Calculated properties

According to MACE-MPA-0 (machine-learned potential), As2 Cd1 P2 Sn1 Sr4 [Pm, #6] (remark: without LO-TO splitting) has a maximum zone-center phonon frequency (no LO-TO splitting) of 305 cm⁻¹. At the DFT-PBEsol level, InGa3PSb3 [Cm] shows a volume of 22 Å^3/atom. At the PET-OMAD-S (machine-learned potential) level, Ba2 Ga1 O6 Sb1 [Fm-3m, #225] shows a min. optical phonon freq. at Γ (imag. as negative) of 125.0 cm⁻¹, an orientation-averaged phonon thermal conductivity at room temperature of 5.588 W m⁻¹ K⁻¹ and a mean κ_lat of the monoisotopic crystal at room temperature of 5.616 W m⁻¹ K⁻¹. According to DFT-r2SCAN, tetrapalladium sulfide (Pd4S) [P-421c, #114] (+3.6% uniaxial deformation along [100], cell otherwise fixed) has a min. optical phonon freq. at Γ (imag. as negative) of 48.01 cm⁻¹.